With PBEsol, we obtain for monoclinic intermetallic Ru₄Rh₂NiAl₇ [C2/m, #12] an electronic density of states near the Fermi level (within about 0.4 eV) of 0.335 states/eV per atom.